Calculated properties

HSE06 hybrid DFT gives Cs₂AuBi [Cmcm] (-1.5% (001) biaxial strain) a longest Bi bond length in the first coordination shell of 2.745 Å and a strain along the (001) plane normal of 1.646 %.

r2SCAN+D3(BJ) gives demicheleite-(Br) (BiSBr) [Pnma] (+1.2% (010) biaxial strain) a longest Bi bond length in the first coordination shell of 3.028 Å and a strain along the (010) plane normal of -0.556 %.

DFT (PBEsol) gives Bi-IV (under uniaxial strain of -2% in the [010] direction) a longest Bi bond length in the first coordination shell of 3.735 Å and an avg. transverse strain ε_T of 0.738 %.

r2SCAN meta-GGA gives Ti₂BiSb₃ [Fmm2] a longest Bi bond length in the first coordination shell of 2.974 Å.

HSE06 hybrid DFT gives Ba₂ZnAsBi [P2₁/m] (-1% (010) biaxial strain) a longest Bi bond length in the first coordination shell of 2.798 Å and a strain along the (010) plane normal of 0.496 %.

HSE06 hybrid DFT gives Li₆TaBiO₈ [Fmm2] (under uniaxial strain of -2% in the [010] direction) a longest Bi bond length in the first coordination shell of 2.187 Å and an avg. transverse strain ε_T of 0.489 %.

DFT (PBEsol) predicts that Ca2Sn4BiSb3 [Pm] (at 4 GPa) has a longest Bi bond length in the first coordination shell of 3.591 Å and a ΔV/V_0 of -6.998 %.

r2SCAN meta-GGA predicts that Sc₅BiSe₄ [Immm] (-0.5% (001) biaxial strain) has a longest Bi bond length in the first coordination shell of 2.938 Å and a strain along the (001) plane normal of 0.368 %.

rev-vdW-DF2 gives Bi₂Te₃ [C2/m] (at 2 GPa) a longest Bi bond length in the first coordination shell of 3.316 Å and a ΔV/V_0 of -5.930 %.

r2SCAN meta-GGA gives Bi₂WO₆ [C2/m] (-1% (100) biaxial strain) a longest Bi bond length in the first coordination shell of 2.691 Å and a strain along the (100) plane normal of 1.084 %.

HSE06 hybrid DFT predicts that Ba2Bi2O5 [Ima2] (-3% biaxial strain in the (001) plane) (remark: doubtful: two programs disagree under PBEsol) has a longest Bi bond length in the first coordination shell of 2.660 Å.

r2SCAN meta-GGA gives bismite (Bi₂O₃) (+1.5% (001) biaxial strain) a longest Bi bond length in the first coordination shell of 2.833 Å and a strain along the (001) plane normal of -0.725 %.

r2SCAN meta-GGA predicts that In₇GaAs₄Bi₄ [Pm] (under uniaxial strain of +1% in the [010] direction) has a longest Bi bond length in the first coordination shell of 2.932 Å and an avg. transverse strain ε_T of -0.282 %.